Simulation summary

Q: What does LDA on r²SCAN+rVV10 geometries give for a vacuum-separated Hf$_{0.5}$Zr$_{0.5}$O$_{2}$ (010) slab containing 6 cation planes and constructed from the non-centrosymmetric orthorhombic structure (space group Pca2_1) (polar axis c, Hf and Zr in alternate planes, 2×1 cell, bare, doped with 1 Ge for Hf per 53 Å² cell, dopants in the outermost cation layer) (remark: the same calculation in r2SCAN+rVV10 missed its lab check)?
A: The Ge segregation energy relative to the film centre, negative when favourable is -0.681 eV per Ge.